Formula; Symmetry; Theory; Shear modulus (Hill average) [GPa]; Young's modulus (Hill average) [GPa]; Elastic constant C11 [GPa]; Elastic constant C12 [GPa]; Elastic constant C13 [GPa]; Elastic constant C33 [GPa]
BaCsCO3F; P-6m2, #187; SevenNet-l3i5 (machine-learned potential); 14.96; 39.27; 61.65; 32.14; 16.53; 62.25
In3Ga2P2Sb3; R3m; MACE-MPA-0+D3(BJ) (machine-learned potential); 17.98; 48.31; 77.47; 35.90; 34.57; 100.2